Ga-site vacancy close to the Al₂O₃/In₀.₅Ga₀.₅As(001) interface (As-terminated substrate), 2.4 Å toward the In₀.₅Ga₀.₅As interior from interface 2, at the lower, As-terminated (001) face of In₀.₅Ga₀.₅As against Al₂O₃, 4 As neighbour shell / TASK (remark: one site in one model; shallow levels aren't counted; the defect moves or rebonds away from this site) / q(EF = E_VBM), In₀.₅Ga₀.₅As: 1 e / favored charge state under n-type-limit conditions, EF = EC of In₀.₅Ga₀.₅As: -3 e